Calculated properties

| Compound | Symmetry | System | Method | Remark | Result |
|---|---|---|---|---|---|
| BaGaGeH(10-11) slab | No. 156 | - | r²SCAN+rVV10 | may be polar | γ_surf 0.89 J m⁻² |
| Li2SnPoO6 | No. 34 | - | G0W0 from r²SCAN | - | calculated G0W0 band gap 3.22 eV |
| IrPt5Sn2 | No. 107 | - | DFT-r2SCAN | - | ΔEf -0.20 eV per atom |
| Na2B3N3S | No. 150 | - | DFT-HSE06 | - | calculated minimum direct band gap 3.18 eV |
| skippenite (Bi2TeSe2) | R-3m | - | HSE06+D3 | - | magnetic moment 0.00 Bohr magnetons per atom |
| SrHg2F6 | No. 71 | - | DFT-r2SCAN | - | calculated density 7.48 g/cm3; decomposition energy (negative if stable) 7 meV/atom; E_coh per atom 3.37 eV per atom |
| AgBiO2 | No. 11 | - | r²SCAN+rVV10 | - | ΔEf -0.88 eV per atom |
| 10^18 cm⁻³ Li-doped ZnTe from growth at 925 °C and anion share 1 | - | - | VASP (PBEsol with hybrid band edges) | - | log10 of the free hole concentration p in cm⁻³ 17.94; log10 concentration at the solubility limit (at./cm³) 20.95; solute supersaturation Δμ -0.672 eV |
| Ni3Bi2As2 | No. 164 | - | DFT-r2SCAN | - | average volume per atom 18.9 Å³ per atom |
| ZnGa2O4 | R3m | - | DFT-r2SCAN | - | magnetic moment 0.00 Bohr magnetons per atom |
| NdPS | Pnma | - | DFT-HSE06 | 4f levels left out | calculated band-gap energy 0.76 eV |
| TiTa2B6 | No. 191 | - | DFT-r2SCAN | - | magnetic moment 0.00 Bohr magnetons per atom |
| Na4Mg3Sb2O10 | No. 2 | - | DFT-r2SCAN | - | calculated minimum direct band gap 3.95 eV |
| Hf2IrPt4Au | No. 189 | - | DFT-r2SCAN | - | ΔEf -0.94 eV per atom |
| Li2Ni2O3 | Pmmm | - | DFT-r2SCAN | - | calculated minimum direct band gap 0.92 eV |
| Li2Ca2O3 | No. 166 | - | PBE0 | - | ΔEf -2.52 eV per atom |
| CsYZn2Se4 | P-3m1 | no spin | r²SCAN+rVV10 | - | calculated band-gap energy 1.87 eV |
| RbKSi2H6 | No. 166 | - | r²SCAN+U ΔSCF, scaled to measurement | - | estimated energy of the first 4f–5d absorption band of Eu²⁺ 2.63 eV |
| rhombohedral BiI3 | - | - | r²SCAN+rVV10 | - | exfoliation energy 11.8 meV/Å^2 |
| CsZnSb | No. 194 | - | DFT-HSE06 | - | calculated minimum direct band gap 1.23 eV |
| PbCe2N2 | I4/mmm | (103) surface | DFT-r2SCAN | - | γ_surf 0.66 J m⁻² |
| ZnSe grown in a hydrogen ambient (10^−1 bar, 450 °C, anion share 0) with N at a doping level of 10^17.5 cm⁻³ and given a post-growth anneal at 450 °C | - | - | VASP (PBEsol with hybrid band edges) | - | log10 of the free hole concentration p in cm⁻³ 16.16; log10 concentration at the solubility limit (at./cm³) 19.38; solute supersaturation Δμ -0.269 eV |
| Cs8BiTe | No. 99 | - | rev-vdW-DF2 | the magnetic order is undecided | largest local moment 0.02 μ_B; magnetization 0.01 T; magnitude of the spin polarisation P at the Fermi energy 14 %; energy change from FM to the most stable non-FM ordering 1.5 meV per magnetic atom |
| Lu2Hf | No. 12 | - | DFT-r2SCAN | - | largest local moment 0.13 μ_B; magnetization 0.08 T; magnitude of the spin polarisation P at the Fermi energy 17 %; energy change from FM to the most stable non-FM ordering 8 meV per magnetic atom |